Computed values

PBE run on In3GaN4 in Pm (remark: doubtful: it includes the strain energy of another functional's geometry) finished: enthalpy of formation = 0.03 eV per atom
PBE run on VTiHf₂Si₄ in Pmm2 finished: density of states within about 0.2 eV of the Fermi energy = 0.646 states/eV per atom
PBEsol run on ordered GeS₀.₅Se₀.₅ in R-3m finished: unit cell dimension a = 3.856 Å, lattice constant c = 18.86 Å, crystal density = 5.256 g/cm³, mean distance to the closest neighbouring atom = 2.706 Å
GW (G0W0 from PBE) run on Ga2AlP2As in P3m1 finished: computed lowest direct bandgap = 2.157 eV
PET-OMAD-S (machine-learned potential) run on ordered In₀.₅Ga₀.₂₅Al₀.₂₅N in P3m1, P3m1 order with 40% unlike pairs finished: volume per atom = 13.2 Å³/atom
PBEsol run on ZnHgFeCr in P4mm, at 8 GPa (remark: not the ground state) finished: unit cell dimension a = 3.057 Å, lattice constant c = 5.922 Å, crystal density = 11.22 g/cm³, mean distance to the closest neighbouring atom = 2.565 Å, shortest Fe–neighbor distance in the first coordination shell = 2.495 Å, d_max from Fe to its first coordination shell = 2.710 Å
PBEsol run on LaCuO₂ in R-3m finished: lowest zone-center optical phonon frequency (negative if imaginary) = -116.8 cm-1
MS2 run on GeSi9 in R3m finished: harmonic mean of the directional hole effective masses = 0.253 mₑ